Computed values

crystal & space group & case & functional & remark & result \\
\hline
the gas-phase dissociative electron attachment e⁻ + WF3Cl → WF3 + Cl⁻ & - & - & ωB97M-V//ωB97X-D3(BJ) & not checked against measurements; a ground state's spin is unsure & thermochemical threshold energy at 0 K 0.31 eV \\
IGZO & P2/m & Pt$_\text{Ga}$ center, Ga and Zn ordered in rows, charge 0, spin 1/2, about Cs symmetry, nucleus: O with 2 Ga at 1.88 to 2.15 Å and 2 Zn at 1.99 Å, 3.61 Å from the atom with the most spin & DFT-HSE06 & - & isotropic ¹⁷O hyperfine coupling a -8.61 MHz; axial ¹⁷O hyperfine coupling b (A∥ = a + 2b) -1.34 MHz; net spin on the atom (in its Voronoi cell) 0.010 electrons; net s spin on the atom (in its PAW sphere) 0.001 electrons; net p spin on the atom (in its PAW sphere) 0.006 electrons \\
silver & - & r2SCAN-relaxed structure & LAK + Boltzmann transport with a constant mean free path & the same calculation in r2SCAN missed its lab check & apparent carrier density from the size of the mean Hall coefficient at 295 K 8.51 ×10²² cm⁻³; Hall mobility at 295 K per nm of mean free path 0.861 cm²/(V s) \\
polar orthorhombic (Pca21) HfO2 with Al on 6.25% of the cation sites and compensating vacancies on 1.56% of the O sites & - & (111) film at +2% biaxial strain, one quasi-random Hf30Al2O63 cell & r2SCAN+rVV10 & not checked against measurements & lattice constant a 5.256 Å; lattice constant b 5.051 Å; lattice constant c 5.043 Å \\
Ru(0001) (clean surface) & - & inhibitor layer of iodoethane (bound by EtI → C2H4* + I* + ½ H2), A = 1.57 nm² per cell & optB88-vdW//r2SCAN+rVV10 & r2SCAN+rVV10 missed its lab check on layers' densities and losses; the first product reacted further & reaction energy per added molecule (from 0 to 0.6 per nm²) -2.70 eV; reaction energy per added molecule (from 0.6 to 1.3 per nm²) -2.59 eV; reaction energy per added molecule (from 1.3 to 1.9 per nm²) -2.53 eV; reaction energy per added molecule (from 1.9 to 2.5 per nm²) -2.57 eV; reaction energy per added molecule (from 2.5 to 3.2 per nm²) -0.64 eV \\
single copper adatom on Mo(110) whose surface layer is a quarter Co & - & - & r2SCAN+rVV10 & not checked against measurements; the added element's arrangement is assumed & hopping diffusion barrier in the easiest direction 0.454 eV; barrier for exchange with a surface atom 1.364 eV \\
(0001) surface of β-Si$_{3}$N$_{4}$ covered with 6.0 F/nm² and 6.0 NH/nm² & - & reaction Si* + F* + Ga(NMe2)3(g) → Si(NMe2)* + GaF(NMe2)2(g) at a top Si atom (originally bonded to 3 N and 1 F), surface area of 1.50 nm² per cell & r2SCAN+rVV10 & not checked against measurements & reaction energy of the ligand's uptake 0.25 eV \\
Ti(OiPr)4 adsorbed on hydroxylated monoclinic HfO2(-111), with 2.3 terminal OH, 2.3 bridging OH and 2.3 H2O per nm² & - & non-dissociative adsorption, θ = 0.57 nm⁻² & r2SCAN+rVV10 & a bond of the surface opens & deformation energy of the surface 1.97 eV; deformation energy of the adsorbate 2.26 eV; interaction energy of the deformed adsorbate and surface -6.81 eV; nonlocal dispersion term of the adsorption energy -1.30 eV \\
two-atom system of uncharged Sb and Pt in free space & - & lowest-energy state found, with respect to the isolated atoms & scalar-relativistic r2SCAN & not checked against measurements; lacks spin-orbit coupling, which matters here & interaction energy (2 Å apart) -1.264 eV; interaction energy (2.2 Å apart) -3.144 eV \\
ion-pair production in the gas phase (e + SbClBr → SbCl⁺ + Br⁻ + e) & - & - & B2GP-PLYP-D3(BJ)//ωB97X-D3(BJ) & not checked against measurements & thermochemical threshold energy at 0 K 7.79 eV \\
amorphous SiO$_{2}$ film surface with an areal OH density of 4.1/nm² & - & Mo(CO)6 adsorbed on a full inhibitor layer of butyl(dimethylamino)dimethylsilane (bound by SiMe2(nBu)(NMe2) + H* → SiC6H15* + C2H7N; 2.1 per nm²), 1.45 nm² surface unit cell, gas-phase pressure of 10 Pa & transition-state theory on optB88-vdW//r2SCAN+rVV10 & not checked against measurements; one patch of a glass that a learned potential made; the slab has a lower form; with estimated vibrations & log10 of the equilibrium fractional coverage by the intact molecule, ignoring reactions (250 °C) -7.5 \\
fluorinated α-Al$_{2}$O$_{3}$ (0001) surface with an F coverage of 10.2 nm⁻² & - & reaction Al(acac)3* → Al vacancy + Al(acac)3(g) at a top Al atom (originally bonded to 3 F and 3 O), reconstructed surface, 1.37 nm² cell & HSE06-D3(BJ)//r2SCAN+rVV10 & not checked against measurements; a state may be metastable; crowded by its periodic images; the starting site has a lower form; the surface has many rebuilt forms, and lower ones may exist & desorption energy of the etch product 5.55 eV \\
4H-silicon carbide & - & Cr$_\text{C}$ center, at the 2a Wyckoff position with 4 Si nearest neighbours, average distance 1.89 Å & DFT-HSE06 & this method missed its lab check on levels & zero phonon line (hole capture at charge 0) 2.18 eV; relaxation energy (hole capture at charge 0) 0.49 eV; mean phonon energy (hole capture at charge 0) 63 meV; lower bound on the Huang Rhys factor (hole capture at charge 0) 7.7; classical barrier to nonradiative capture (hole capture at charge 0) 1.46 eV; emission peak if radiative (hole capture at charge 0) 1.69 eV \\
Cl/Si(100)-(2×1) at one Cl per dimer atom & - & reaction MoO2Cl2 → MoO2Cl2(Cl)* (in which the surface's Si-Cl bond parts, with what it took from the surface in brackets), A = 1.18 nm² per cell & rev-vdW-DF2//r2SCAN+rVV10 & r2SCAN+rVV10 missed its lab check on barriers & activation barrier (from the adsorbed state) 0.48 eV; transition-state energy (relative to the separated reactants) 0.21 eV \\
the first transition state in the aqueous cleavage of the Si-O bond of Si(C3H7)(OH)2-OSiH3 (a cluster model of a low-k film or a silane's monolayer) by HF with H3O⁺ & - & 3 further explicit waters, etchant at 1 mol/L, its parts already together, associative path; at this point: Si-F forms and 3 H transfers & B3LYP-D4/C-PCM & - & Si-O distance (bond to the leaving group) 1.620 Å; magnitude of the imaginary frequency 250 cm-1; Si-F distance (forming bond) 2.287 Å; angle between the forming bond and the bond to the leaving group 84 degrees \\
carbon on oxygen's site in a stack of monoclinic HfO$_{2}$(010) sandwiched between Pt(111) electrodes & - & at interface 1, 1.3 Å away from the last atomic plane of the electrode, bonded to 2×Hf and 1×Pt, 9.4×10¹³ cm⁻² & LAK & one site in one model; the defect moves or rebonds away from this site; run without spin; only its sign was checked against measurements & shift of the electron barrier (positive if the effective work function rises) -0.19 eV \\
W(110) (clean surface) & - & reaction HBpin → C6H12BO2* + H* (by C-H scission; HBpin = pinacolborane), A = 1.13 nm² per cell & r2SCAN+rVV10 & this method missed its lab check on barriers & activation barrier (from the adsorbed state) 0.60 eV; transition-state energy (relative to the separated reactants) -1.67 eV \\
gaseous SiHCl2I & - & name: dichloroiodosilane & B2GP-PLYP-D3(BJ)//ωB97X-D3(BJ) & not checked against measurements & adiabatic electron affinity 0.90 eV; anion vertical detachment energy 2.57 eV \\
gallium phosphide & - & V$_\text{Ga}$ center, charge 0, spin 3/2, about Td symmetry, nucleus: P with 3 Ga at 2.36 Å, with the most spin, mean of 4 alike & r2SCAN on HSE06 geometries & - & net spin on the atom (in its Voronoi cell) 0.503 electrons \\
ethanoic acid adsorbed on the clean (110) face of NiAl & - & non-dissociative adsorption, θ = 1.08 nm⁻² & rev-vdW-DF2 & at best metastable, as a reacted form is lower in r2SCAN+rVV10 & shortest bond from adsorbate O to surface Al 1.95 Å \\
Al(CH3CH(CH2)CH3)F adsorbed on Al-terminated Al3Ti(110) & - & - & r2SCAN+rVV10//rev-vdW-DF2 & the same calculation in rev-vdW-DF2 missed its lab check & formation energy (against Al(s), CH4(g), HF(g) and H2(g)) 0.01 eV \\
SiGe (F-43m) with Bi on 1.56% of the Ge sites (3.7×10²⁰ cm⁻³) & - & ordered alloy, periodic array of neutral dopants, at the undoped r2SCAN lattice, no spin-orbit coupling & TASK on r2SCAN geometries & not checked against measurements & Fermi level above the conduction band edge (undoped host with as many electrons in rigid bands) 0.148 eV; density of states at the Fermi level (undoped host with as many electrons in rigid bands) 3.6e+21 per eV per cm³ \\
B-tantala & - & Ce$_\text{Ta}$ center & DFT-r2SCAN & - & unpaired electrons (charge +1) 0.0; unpaired electrons (charge -1) 0.0; unpaired electrons (charge -2) 1; local moment on the Ce atom (charge -2, in its PAW sphere) 0.82 μB \\
Ge on Sn's site beside a vacancy of S in free-standing monolayer 1T-SnS2 & - & - & DFT-HSE06 & such values missed their lab check & transition level above valence band (0/-1) 2.61 eV; transition level below conduction band (0/-1) -0.08 eV; transition level relative to the vacuum level (0/-1) -4.83 eV; transition level above valence band (-1/-2) 2.89 eV; transition level below conduction band (-1/-2) -0.37 eV; transition level relative to the vacuum level (-1/-2) -4.55 eV \\